Q: What does r2SCAN meta-GGA give for La2IrPd3Ge4 (P4mm)?
A: The incompressibility is 127 GPa.

Q: What does r2SCAN meta-GGA give for Sc2MgZrRh4 (R-3m)?
A: The incompressibility is 152 GPa.